* orthorhombic Ca2ScGaO5 (space group Pnma, no. 62), ion: H, by: interstitial, directions: 1: HSE06 (on a learned potential's structures, which DFT didn't relax again where its forces were small, with any size correction from that potential's own relaxations, and in HSE06's lattice) (remark: here with no correction for the supercell's size) migration barrier for interstitial H along the easiest path, by HSE06 0.42 eV
* monoclinic SrW2O6 (space group C2/m, no. 12): a search for hops corrected in HSE06 (with a learned potential, which alone relaxed some or all structures) migration barrier for interstitial H along the easiest path, by HSE06 0.86 eV